DFT results

Compound; Space group; Theory; Remark; Result; lab value
monoclinic ZnC2H6; P21/c; HSE06; -; "calculated Eg (direct) 5.67 eV; calculated Eg (with SOC) 5.48 eV"; -
orthorhombic GeAsSe; Pnna; r2SCAN+rVV10; -; bulk modulus B0 28 GPa; -
monoclinic Sc4Bi2AsP; P2/m; r2SCAN; metallic, and in good metals electrons carry most of the heat; "Pugh's ductility index (B/G) 1.78; compressional wave velocity 4.67 km s⁻¹; transverse wave speed cT 2.64 km s⁻¹; average speed of sound 2.94 km s⁻¹; TD 307 K; minimal lattice thermal conductivity (k_min) 0.68 W/m·K"; -
orthorhombic Zr-Co-Rh compound Zr3CoRh2; Cmmm; r2SCAN; -; net magnetization 0.0 μ_B/atom; -
monoclinic C12H12I2N2Zn; C2/c; r2SCAN+rVV10; -; "⟨q_Bader⟩(N) -1.35 e; ⟨q_Bader⟩(H) 0.07 e; ⟨q_Bader⟩(Zn) 0.98 e; ⟨q_Bader⟩(C) 0.16 e; ⟨q_Bader⟩(I) -0.54 e"; -
TbAgPb; P63mc; r2SCAN; -; "average atomic basin volume of terbium from Bader analysis 19.3 Å³; average atomic basin volume of silver from Bader analysis 23.8 Å³; average atomic basin volume of lead from Bader analysis 31.3 Å³"; -
Ti3O5; P2/c; r2SCAN+U shifted to the HSE06 gap; -; "nb(589 nm) 2.79; index of refraction at 589 nm for light polarized 48° from the c-axis 2.84; index of refraction at 29° to the a-axis for a wavelength of 589 nm 3.05"; Ti3O5 (C2/m): refractive index 2.19 (at 589 nm, least principal value)
Cr(Se2O5)(HSeO3); Pnma; r2SCAN+U; -; "Cr 3d orbital occupancy per atom 4.0; VBM-referenced center of mass of the occupied Cr 3d partial DOS -2.09 eV; H 1s orbital occupancy per atom 0.3; VBM-referenced center of mass of the occupied H 1s partial DOS -7.20 eV; Se 4p orbital occupancy per atom 2.1; VBM-referenced center of mass of the occupied Se 4p partial DOS -5.41 eV"; -
monoclinic La6Sb5S; C2/m; r2SCAN+rVV10; -; "dNN(La–S) 3.13 angstrom; dNN(La–Sb) 3.21 angstrom"; -
triclinic Mn2Sb3O5I3; P-1; r2SCAN+U+rVV10; -; bulk modulus B0 21 GPa; -
Fr2NaRhF6; Fm-3m; r2SCAN + spin-orbit coupling; -; "spin-orbit splitting energy Δ0 of the valence band 0.24 eV; valence-band spin splitting 0.00 meV; linear-in-k valence-band spin-splitting parameter 0.00 eV Å; spin-splitting energy ΔE (CB) 0.00 meV; conduction band spin splitting parameter αc 0.00 eV Å"; -
orthorhombic thallium manganese rhodium selenide TlMnRhSe3; Cmcm; r2SCAN; -; magnitude of the Mn spin magnetic moment with spin-orbit coupling 3.88 μB; -